{"formula": "the reaction Ru(Me-amd)(CO)2* → Ru(CO)2* + Me-amd* on Ru(0001)", "case": "Me-amd: N,N'-dimethylacetamidinate", "xc": "harmonic transition-state theory on optB88-vdW//rev-vdW-DF2", "remark": "the same calculation in rev-vdW-DF2 missed its lab check on barriers; DFT didn't follow the whole path", "log10 k_fwd (s⁻¹) at 200 °C": 2.6, "log10 k_fwd (s⁻¹) at 300 °C": 4.7, "log10 k_fwd (s⁻¹) at 400 °C": 6.1, "log10 k_b (s⁻¹ per site, unit coverages) at 300 °C": 4.7}
{"formula": "cyclo[CCHCHCHCHCH]_ads → cyclo[CCCHCHCHCH]_ads + H_ads at the iridium (111) surface", "xc": "harmonic transition-state theory on optB88-vdW//rev-vdW-DF2", "remark": "the same calculation in rev-vdW-DF2 missed its lab check on barriers", "log10 k_fwd (s⁻¹) at 200 °C": 5.6, "log10 k_fwd (s⁻¹) at 300 °C": 7.1, "log10 k_fwd (s⁻¹) at 400 °C": 8.1, "log10 k_b (s⁻¹ per site, unit coverages) at 300 °C": 5.6}
{"formula": "surface reaction SiH4(ads) + Br(ads) → SiH3(ads) + HBr(ads) on Mo(110) bearing 6.2 preadsorbed Br per nm²", "case": "surface cell area 1.12 nm²", "xc": "harmonic transition-state theory on optB88-vdW//rev-vdW-DF2", "remark": "the same calculation in rev-vdW-DF2 missed its lab check on clean surfaces' barriers; an adsorbed state may be short-lived; it may split as it lands; the barrier may be too high, as the path starts above the reactants' lowest state; only an estimate, as no saddle converged; further bonds break past the saddle", "log10 of the forward rate constant in s⁻¹ at 200 °C, per site at unit coverages": -9.2, "log10 of the forward rate constant in s⁻¹ at 300 °C, per site at unit coverages": -4.9, "log10 of the forward rate constant in s⁻¹ at 400 °C, per site at unit coverages": -1.9}
{"formula": "the reaction MoCp2(NH)* → MoCp2* + NH* on Mo/N-terminated β-Mo2N(001)", "xc": "harmonic transition-state theory on RPBE//rev-vdW-DF2", "remark": "the program warned about an electronic state; the barrier may be far too high, as the path may not begin at the reactant's lowest pose", "log10 k_fwd (s⁻¹) at 200 °C": 4.7, "log10 k_fwd (s⁻¹) at 300 °C": 6.1, "log10 k_fwd (s⁻¹) at 400 °C": 7.2}
{"formula": "H atom transfer from adsorbed SiH2CH3 to the Si-terminated Mo3Si(110) surface, leaving SiHCH3*", "xc": "harmonic transition-state theory on rev-vdW-DF2", "remark": "this method missed its lab check on barriers", "log10 k_fwd (s⁻¹) at 200 °C": 11.7, "log10 k_fwd (s⁻¹) at 300 °C": 12.0, "log10 k_fwd (s⁻¹) at 400 °C": 12.2}
{"formula": "reaction SiCH3* → CH3* + Si* on Si-terminated C49-TiSi2(021) (axes a < c < b)", "xc": "harmonic transition-state theory on r2SCAN+rVV10//rev-vdW-DF2", "remark": "the same calculation in rev-vdW-DF2 missed its lab check on barriers", "log10 k_fwd (s⁻¹) at 200 °C": -4.7, "log10 k_fwd (s⁻¹) at 300 °C": -1.6, "log10 k_fwd (s⁻¹) at 400 °C": 0.6, "log10 k_b (s⁻¹ per site, unit coverages) at 300 °C": -1.8}
{"formula": "BH* → B* + H* on Rh(111)", "xc": "harmonic transition-state theory on r2SCAN+rVV10//rev-vdW-DF2", "remark": "the same calculation in rev-vdW-DF2 missed its lab check on barriers; the slab's lower magnetic state isn't used", "log10 k_fwd (s⁻¹) at 200 °C": 9.4, "log10 k_fwd (s⁻¹) at 300 °C": 10.0, "log10 k_fwd (s⁻¹) at 400 °C": 10.5, "log10 k_b (s⁻¹ per site, unit coverages) at 300 °C": 10.2}
{"formula": "reaction of adsorbed MoH with adsorbed H to give adsorbed Mo and adsorbed H2 on the Si-terminated (112) surface of tetragonal MoSi2", "xc": "harmonic transition-state theory on r2SCAN+rVV10//rev-vdW-DF2", "remark": "the same calculation in rev-vdW-DF2 missed its lab check on barriers; probably too high; only an estimate, as no saddle converged", "log10 of the forward rate constant in s⁻¹ at 200 °C, per site at unit coverages": 3.4, "log10 of the forward rate constant in s⁻¹ at 300 °C, per site at unit coverages": 5.6, "log10 of the forward rate constant in s⁻¹ at 400 °C, per site at unit coverages": 7.2, "log10 k_b (s⁻¹ per site, unit coverages) at 300 °C": 12.1}
{"formula": "reaction Me-amd* → CH3NC(CH3)NCH2* + H* on Ru/Si-terminated CsCl-type RuSi(110)", "case": "Me-amd: N,N'-dimethylacetamidinate", "xc": "harmonic transition-state theory on RPBE//rev-vdW-DF2", "log10 k_fwd (s⁻¹) at 200 °C": 1.9, "log10 k_fwd (s⁻¹) at 300 °C": 3.9, "log10 k_fwd (s⁻¹) at 400 °C": 5.3, "log10 k_b (s⁻¹ per site, unit coverages) at 300 °C": 6.9}
{"formula": "reaction Hf(N(CH3)2)2(NH)* → Hf(N(CH3)2)2N* + H* on Hf/N-terminated HfN(100)", "xc": "harmonic transition-state theory on RPBE//rev-vdW-DF2", "remark": "the program warned about an electronic state", "log10 k_fwd (s⁻¹) at 200 °C": -1.2, "log10 k_fwd (s⁻¹) at 300 °C": 1.2, "log10 k_fwd (s⁻¹) at 400 °C": 2.9, "log10 k_b (s⁻¹ per site, unit coverages) at 300 °C": -0.9}
{"formula": "Al(CH3)3Br* → Al(CH3)2Br* + CH3* on Al-terminated Al3Ti(110)", "xc": "harmonic transition-state theory on rev-vdW-DF2", "remark": "this method missed its lab check on barriers; only an estimate, as no saddle converged; further bonds break past the saddle", "log10 k_fwd (s⁻¹) at 200 °C": 9.1, "log10 k_fwd (s⁻¹) at 300 °C": 9.7, "log10 k_fwd (s⁻¹) at 400 °C": 10.2}
{"formula": "the reaction ScI3* + H* → ScI2* + HI* on Al/Sc-terminated Al3Sc(111)", "xc": "harmonic transition-state theory on RPBE//rev-vdW-DF2", "remark": "no saddle, and the path may rise further", "log10 of the forward rate constant in s⁻¹ at 200 °C, per site at unit coverages": -10.2, "log10 of the forward rate constant in s⁻¹ at 300 °C, per site at unit coverages": -5.9, "log10 of the forward rate constant in s⁻¹ at 400 °C, per site at unit coverages": -2.8}